{"formula": "LiIn3", "sg": "Pm-3m, #221", "xc": "PBEsol", "remark": "doubtful", "average Fermi velocity [10⁵ m/s]": 11.59}
{"formula": "WCr2Si6", "sg": "C222, #21", "case": "biaxially strained by +2% in the (001) plane, cell otherwise fixed", "xc": "PBE", "theoretical direct band gap [eV]": 0.341}
{"formula": "Fe4PtNi3", "sg": "P4/mmm, #123", "xc": "PBE", "remark": "doubtful: it includes the strain energy of another functional's geometry", "formation energy [eV atom⁻¹]": -0.1}
{"formula": "LiMnP2O7", "sg": "P2_1, #4", "xc": "PBE+U", "formation energy [eV atom⁻¹]": -2.6}
{"formula": "zincblende tungsten monocarbide", "xc": "PBEsol", "C44 [GPa]": 17.35, "Poisson's ratio ν_H in the Hill approximation": 0.455, "longitudinal acoustic velocity (polycrystalline average) [km s⁻¹]": 4.951, "polycrystalline transverse sound velocity [km s⁻¹]": 1.418, "elastic-constant Debye temperature T_D [K]": 206.4, "experimental value": "WC (P-6m2): Poisson's ratio 0.21 (ceramic), longitudinal speed of sound 6.89 km/s (ultrasonic), transverse speed of sound 3980 m/s, or 3.98 km/s; WC (hexagonal, P-6m2): Debye temperature 493 K (calorimetric, computed per mole of metal atoms, not per mole of all atoms, low-temperature specific heat)"}
{"formula": "Cu2In2S3Se", "sg": "C2, #5", "case": "-1% biaxial strain parallel to (001)", "xc": "PBE+D3", "strain energy E_s [meV per atom]": 1.414, "mean biaxial stress (tension positive) [GPa]": -0.922}
{"formula": "InGa3P3Sb", "sg": "Pmm2", "case": "-2.4% uniaxial strain along [100]", "xc": "GFN1-xTB (tight binding)", "strain energy E_s [meV per atom]": 4.214, "σ (uniaxial, tension positive) [GPa]": -2.300}
{"formula": "GaB3N2P2", "sg": "P-6m2, #187", "xc": "rev-vdW-DF2", "formation energy [eV atom⁻¹]": 0.1}